{"compound": "SrLaNbVO₆", "space_group": "Pc", "method": "r2SCAN+U", "calculated Kane energy parameter of the lowest vertical band-to-band transition [eV]": 0.05, "calculated absorption onset offset E_onset − Eg [eV]": 0.33, "birefringence at 589 nm": 0.464, "n(589 nm)": 0.77}
{"compound": "KCuFe(PO₄)₂", "space_group": "P2₁/c", "method": "r2SCAN+U", "calculated Kane energy parameter of the lowest vertical band-to-band transition [eV]": 0.02, "calculated absorption onset offset E_onset − Eg [eV]": 0.04, "birefringence at 589 nm": 0.118, "n(589 nm)": 1.93}
{"compound": "cesium cadmium telluride (Cs₆Cd₆Te₁₁)", "space_group": "P1", "system": "gap: HSE06, wavelength: 589, thickness: 500", "method": "r2SCAN+rVV10", "calculated Kane energy parameter of the lowest vertical band-to-band transition [eV]": 0.00}
{"compound": "indium sulfide (InS)", "space_group": "R3m", "method": "r2SCAN+rVV10", "calculated Kane energy parameter of the lowest vertical band-to-band transition [eV]": 2.75}
{"compound": "Li₆BP(PO₄)₂", "space_group": "Imm2", "method": "r2SCAN", "calculated Kane energy parameter of the lowest vertical band-to-band transition [eV]": 3.74}
{"compound": "SrCuO2", "space_group": "Cmcm", "method": "r2SCAN+U", "calculated Kane energy parameter of the lowest vertical band-to-band transition [eV]": 0.00, "calculated absorption onset offset E_onset − Eg [eV]": 0.06, "birefringence at 589 nm": 1.247, "n(589 nm)": 2.68}
{"compound": "GeS", "space_group": "C2/m", "method": "r2SCAN+D4", "calculated Kane energy parameter of the lowest vertical band-to-band transition [eV]": 0.21}
{"compound": "lanthanum zinc niobium nitride (LaZn₂NbN₄)", "space_group": "P3₁21", "method": "r2SCAN", "calculated Kane energy parameter of the lowest vertical band-to-band transition [eV]": 0.05}
{"compound": "bismutocolumbite (BiNbO₄)", "system": "gap: HSE06, wavelength: 365, thickness: 500", "method": "r2SCAN", "calculated Kane energy parameter of the lowest vertical band-to-band transition [eV]": 0.04}
{"compound": "cesium magnesium titanium bromide (Cs₃MgTiBr₉)", "space_group": "P6₃22", "method": "r2SCAN", "calculated Kane energy parameter of the lowest vertical band-to-band transition [eV]": 0.00}
{"compound": "Mg₂Zn₃O₈H₈Br₆", "space_group": "P1̄", "method": "r2SCAN+rVV10", "calculated Kane energy parameter of the lowest vertical band-to-band transition [eV]": 0.14}
{"compound": "potassium barium uranium oxide (K₄BaU₃O₁₂)", "space_group": "Fmm2", "method": "r2SCAN+rVV10", "calculated Kane energy parameter of the lowest vertical band-to-band transition [eV]": 0.00}
{"compound": "orthorhombic BaCO₃", "space_group": "Pnma", "system": "gap: HSE06, wavelength: 589, thickness: 500", "method": "r2SCAN", "calculated Kane energy parameter of the lowest vertical band-to-band transition [eV]": 0.00}
{"compound": "rutile (TiO₂)", "method": "r2SCAN", "calculated Kane energy parameter of the lowest vertical band-to-band transition [eV]": 0.00}
{"compound": "Ga₈Ge₂As₈H₉Cl₈F", "space_group": "P3m1", "method": "r2SCAN", "calculated Kane energy parameter of the lowest vertical band-to-band transition [eV]": 4.06}
{"compound": "tantalum vanadium oxide (Ta₂V₄O₉)", "space_group": "C2/c", "method": "r2SCAN+U", "calculated Kane energy parameter of the lowest vertical band-to-band transition [eV]": 0.00, "calculated absorption onset offset E_onset − Eg [eV]": 0.12, "birefringence at 589 nm": 0.461, "n(589 nm)": 3.03}